DFT results

## AlIn3N4 (P-43m, cubic)
DFT (PBEsol) results
cell volume per atom: 14 Å^3/atom

## Cd2SeTe (Pmn2_1, orthorhombic)
HSEsol results
calculated widest band gap in the vicinity of the Fermi level: 1.070 eV
calculated HOMO-LUMO energy gap ΔEHL: 1.070 eV

## Pt3Pd3GeSi2 (P31m, trigonal)
DFT (r2SCAN) results
electronic density of states near the Fermi level (within about 0.4 eV): 0.200 states/eV per atom

## Zn2SSe (P-4m2, tetragonal), neutral sulfur monovacancy, (001)-oriented, in-plane biaxial strain of -1%, supercell size 32 atoms
DFT (PBEsol) results
calculated widest band gap in the vicinity of the Fermi level: 1.792 eV
calculated HOMO-LUMO energy gap ΔEHL: 1.792 eV

## ScVSi2S2 (P4mm, tetragonal), silicon-site arsenic, 1 in every 8 substituted
DFT (PBEsol) results
unit cell dimension a: 3.435 angstrom
cell parameter along the c axis: 7.637 angstrom
⟨d⟩ from the doped site to its 8 NNs: 2.601 angstrom
per-atom volume change ΔV/V0: 0.805 %

## TiAl, film with its surfaces parallel to the (110) planes, approx. thickness: 8 Å, orientation: {100} (parent cubic basis), substitution: Hg for outermost Al
DFT (PBE) results
magnetic moment: 0.1 μB per atom

## BaMoS3 (P6_3/mmc, hexagonal), (10-10) slab, 11.5 Å thick film
DFT (PBEsol) results
magnetic moment: 0.2 μB per atom

## Ba2S3 (I4_1md, tetragonal), (110) slab, 4.3 Å thick film
hybrid DFT (HSE06) results
calculated band gap Eg: 2.7 eV

## TiPdGe (P31m), Al substituting for Ge (next to 3 Pd and 6 Ti), 1 in 9
PET-OMat-S (machine-learned potential) results
ΔE_sub: 0.5 eV

## ScAlN2 (P3m1, trigonal), (11-20) slab, 5.0 Å thick film
DFT (PBE) results
valence band maximum below the vacuum level: 4.3 eV

## TeSe2 (P1, triclinic)
PBE+D3 results
remark: doubtful: it includes the strain energy of another functional's geometry
mixing enthalpy (reference states: Te and Se, both in space group P3121): -19.86 meV per atom

## ZnAl2O4 spinel, aluminum-site silicon, Si doping level: 12.5%
DFT (PBEsol) results
unit cell dimension a: 8.150 angstrom
⟨d⟩ from the doped site to its 6 NNs: 1.833 angstrom
per-atom volume change ΔV/V0: 1.396 %